compound  symmetry  system  theory  remark  E_f [eV]
chalcopyrite magnesium silicon nitride  -  neutral V_N defect, 32 atoms per supercell, pure elements as reference  GGA-PBEsol  -  5.45
B20 ruthenium monosilicide  -  neutral V_Si defect, 32-atom host supercell, Si-rich regime  SevenNet-0 (machine-learned potential)  -  1.75
ordered Hf0.75Zr0.25O2  P-42m  neutral Hf_i defect, 24 atoms per supercell, pure elements as reference  GGA-PBEsol  doubtful: it includes the strain energy of another functional's geometry  3.13
Hg6Se5Te  P3m1  neutral V_Hg defect (site 5 of 6), 36 atoms per supercell, pure elements as reference  LDA  doubtful: it includes the strain energy of another functional's geometry  2.36
Ti8C5  R-3m  neutral V_C defect (site 3 of 3), 26-atom host supercell, C-rich regime  GGA-PBE  doubtful: it includes the strain energy of another functional's geometry  2.03
TiNbAl6  C2/m  neutral V_Al defect (next to 8 Al, 1 Nb and 3 Ti), 24 atoms per supercell, pure elements as reference  GGA-PBE  -  2.65
Sr2ZrRuO6  I4/m  neutral V_Sr defect, 30 atoms per supercell, pure elements as reference  MACE-MPA-0 (machine-learned potential)  -  5.42
M-yttrium niobate  -  neutral V_Y defect, 24 atoms per supercell, pure elements as reference  optB86b-vdW  doubtful: it includes the strain energy of another functional's geometry  15.24
ordered Hf0.25Zr0.75N  Pm-3m  neutral Hf_Zr defect, 32 atoms per supercell, pure elements as reference  GGA-PBEsol  doubtful  -0.07
BiInBr6  -  neutral Bi-on-In antisite in a sheet, under +2.4% of biaxial strain in its plane, 32-atom cell, from the pure elements  GGA-PBEsol  -  0.33
Ca3LaSi8  P-4m2  neutral O_i defect, 24 atoms per supercell, pure elements as reference  GGA-PBE  -  -3.14
ordered W0.5Mo0.5N  P63/mmc  neutral Mo_W defect, +0.75% biaxial epitaxial strain on (0001) (ordered-phase indexing), 32-atom simulation cell, elemental phases as reference  optB88-vdW  doubtful: it includes the strain energy of another functional's geometry  -0.58